A gain peak (mostly the antisymmetric C-H stretch of CH3 bonded to N; the higher in wavenumber of 2 such) in the infrared difference spectrum (after less before, reacting groups only, field normal to the surface, 20 cm-1 line width) of the step Si-H* + Hf(NMe2)4 → Si-Hf(NMe2)3* + HNMe2 on 4H-SiC(0001) slab with one H adsorbed on every first-layer Si atom (1.0 nm² cell) was studied in r2SCAN+rVV10 (remark: not checked against measurements; the product may have lower forms), where its infrared intensity gained (per cell, as that of one line of the same height) equals 5.3 km/mol.

Within r2SCAN+rVV10, a gain peak (mostly the Ge-H stretch of GeH bonded to Ge and two Si) in the infrared difference spectrum (after less before, reacting groups only, field normal to the surface, 20 cm-1 line width) of the step PH3(g) → PH2* + H* (at two bonded surface atoms (bare Ge and bare Ge)) on Si(110) slab with H atoms on the remaining surface sites (1.3 nm² cell) (remark: not checked against measurements; the product may have lower forms) is found to have an infrared intensity gained (per cell, as that of one line of the same height) of 11 km/mol.

A gain peak (mostly the twist of CH2 bonded to two C; the higher in wavenumber of 2 such) in the infrared difference spectrum (after less before, reacting groups only, field normal to the surface, 20 cm-1 line width) of the step Ru(chd)(CO)3 → Ru(chd)(CO)2* + CO (chd = 1,3-cyclohexadiene) on hydroxylated α-Al2O3(0001), with 15.3 bridging OH per nm² (1.4 nm² cell) was studied in r2SCAN+rVV10 (remark: not checked against measurements; the product may have lower forms), where its infrared intensity gained (per cell, as that of one line of the same height) equals 1.5 km/mol.

A gain peak (mostly the O-H stretch of hydrogen-bonded OH bonded to Si) in the infrared difference spectrum (after less before, reacting groups only, field normal to the surface, 20 cm-1 line width) of the step Hf-O-H* + SiMe3(NMe2) → Hf-O-SiMe3* + HNMe2 (earlier: HfCl4 binds at O-H and loses Cl as HCl, then H2O replaces the grafted group's Cl with OH, releasing HCl (three times)) on α-cristobalite SiO$_2$(101) slab bearing 4.9 single silanols (≡Si-OH) per square nanometer of surface (1.6 nm² cell) was studied in r2SCAN+rVV10 (remark: not checked against measurements; the product may have lower forms), where its infrared intensity gained (per cell, as that of one line of the same height) equals 150 km/mol.